First-principles data

Q: What does r²SCAN+SOC give for a BaBiS2F(100) slab (P4/nmm, tetragonal) (4.2 Å film)?
A: The γ_surf is 0.30 J/m2.

Task: estimate the HISS result for the (11-20) surface of NiAuAgIn2 (P3m1) (8.8 Å film) (remark: doubtful: it includes the strain energy of another functional's geometry).
Answer: γ_surf 0.91 J/m2

Task: estimate the optB86b-vdW result for a LiBi(110) slab (P4/mmm, tetragonal) (16.5 Å film) (remark: doubtful: it includes the strain energy of another functional's geometry).
Answer: γ_surf 0.48 J/m2

Q: What does GGA-PBEsol give for a Ca5LaN4(100) slab (C2/m, monoclinic) (15.2 Å film)?
A: The γ_surf is 0.59 J/m2.

Task: estimate the GGA-PBEsol result for the (11-20) surface of SrBeSbH (P3m1) (4.2 Å film).
Answer: γ_surf 0.82 J/m2

Task: estimate the GGA-PBEsol result for an YAsSe(010) slab (Pnma, orthorhombic) (5.8 Å film).
Answer: γ_surf 1.38 J/m2

Task: estimate the GGA-PBEsol result for a Hf6PtTe2(10-10) slab (P-62m, hexagonal) (19.8 Å film).
Answer: γ_surf 1.41 J/m2

Task: estimate the LAK result for an Al2CO(110) slab (I-42d, tetragonal) (4.7 Å film) (remark: doubtful: it includes the strain energy of another functional's geometry).
Answer: γ_surf 2.11 J/m2

Q: What does PET-OMAD-S (machine-learned potential) give for the (101) surface of HfTa4Nb5 (P4/mmm) (9.7 Å film)?
A: The γ_surf is 2.38 J/m2.

Task: estimate the HSE result for the (001) surface of Ta6WMo5 (Immm) (20.3 Å film) (remark: doubtful: it includes the strain energy of another functional's geometry).
Answer: γ_surf 2.97 J/m2

Q: What does HSE12 give for a CoI2O6(100) slab (P21, monoclinic) (10.8 Å film) (remark: doubtful: it includes the strain energy of another functional's geometry)?
A: The γ_surf is 0.53 J/m2.

Task: estimate the r²SCAN result for a KLiTlSb(11-20) slab (R3m, rhombohedral) (9.4 Å film).
Answer: γ_surf 0.37 J/m2

Q: What does GGA-PBEsol give for a TlTaSe3(010) slab (Pnma, orthorhombic) (3.6 Å film)?
A: The γ_surf is 0.28 J/m2.

Task: estimate the PET-OMAD-S (machine-learned potential) result for the (110) surface of Zr3PtN (Cmcm) (12.8 Å film).
Answer: γ_surf 1.94 J/m2

Task: estimate the EAM (force field) result for a PtAuAg2(110) slab (Pmm2, orthorhombic) (4.6 Å film).
Answer: γ_surf 1.23 J/m2

Task: estimate the rigid-ion Morse (force field) result for a Ca2Ti2SnO8(110) slab (C2/m, monoclinic) (15.8 Å film).
Answer: γ_surf 1.19 J/m2

Q: What does mBEEF give for a NiCuAl3(11-20) slab (R3m, rhombohedral) (4.2 Å film) (remark: doubtful: it includes the strain energy of another functional's geometry)?
A: The γ_surf is 1.49 J/m2.

Task: estimate the r²SCAN result for the (010) surface of ScInN2 (Pmc21) (18.3 Å film).
Answer: γ_surf 1.44 J/m2

Task: estimate the LDA result for a MgHf2Ni4Al(10-10) slab (P-3m1, trigonal) (7.1 Å film) (remark: doubtful: it includes the strain energy of another functional's geometry).
Answer: γ_surf 2.84 J/m2

Task: estimate the GGA-PBEsol result for the (100) surface of MnPtCu2 (I4/mmm) (5.5 Å film).
Answer: γ_surf 2.08 J/m2

Q: What does LDA give for the (100) surface of In6P5As (C2) (12.5 Å film) (remark: doubtful: it includes the strain energy of another functional's geometry)?
A: The γ_surf is 0.77 J/m2.

Q: What does SCAN give for a GeTe2(110) slab (I-42d, tetragonal) (10.3 Å film) (remark: doubtful: it includes the strain energy of another functional's geometry)?
A: The γ_surf is 0.38 J/m2.

Task: estimate the MEAM (force field) result for a CoPt2(110) slab (I4/mmm, tetragonal) (9.6 Å film).
Answer: γ_surf 2.30 J/m2

Task: estimate the GGA-PBEsol result for the (110) surface of Ti4Nb3 (I4/mmm) (4.6 Å film).
Answer: γ_surf 2.04 J/m2

Task: estimate the BEEF-vdW result for an Ir2NiO6(001) slab (P42/mnm, tetragonal) (4.6 Å film) (remark: doubtful: it includes the strain energy of another functional's geometry).
Answer: γ_surf 2.41 J/m2

Q: What does r²SCAN+SOC give for a WPd12(001) slab (Im-3, cubic) (7.3 Å film) (remark: doubtful: it includes the strain energy of another functional's geometry)?
A: The γ_surf is 1.82 J/m2.

Task: estimate the rVV10 result for the (110) surface of Rb2PtH6 (Fm-3m) (11.9 Å film) (remark: doubtful: it includes the strain energy of another functional's geometry).
Answer: γ_surf 0.28 J/m2

Q: What does rVV10 give for the (100) surface of Cd2ZnSeTe2 (I-4m2) (4.4 Å film) (remark: doubtful: it includes the strain energy of another functional's geometry)?
A: The γ_surf is 0.34 J/m2.

Q: What does r²SCAN give for a Cs2PdH4(100) slab (P42/mnm, tetragonal) (15.3 Å film)?
A: The γ_surf is 0.18 J/m2.

Task: estimate the r²SCAN result for a ScGe3(001) slab (Cmcm, orthorhombic) (7.6 Å film).
Answer: γ_surf 1.00 J/m2

Task: estimate the r²SCAN result for a W2MoSiC4(11-20) slab (P3m1, trigonal) (4.7 Å film).
Answer: γ_surf 1.94 J/m2

Task: estimate the HSE result for the (001) surface of CoGeO3 (C2/c) (4.9 Å film).
Answer: γ_surf 0.88 J/m2